Calculated properties

- hydroxylated monoclinic HfO2(-111), with 2.3 terminal OH and 2.3 bridging OH per nm², surface O atom (bonded to Hf, and to Zr of the adsorbate; accepting an H bond from O; level with the adsorbate-free surface's top heavy atom) beside the adsorbed product of the step O-H* + ZrCp(NMe2)3 → O-Zr(C5H5)(NMe2)2* + HNMe2, coverage 0.76 per nm²: r²SCAN+rVV10 (remark: the product may have lower forms) bond distance R(O–Hf) 2.02 Å, O–Zr bond length to the adsorbate 1.95 Å, length of the hydrogen bond accepted from oxygen, measured between H and the acceptor 1.86 Å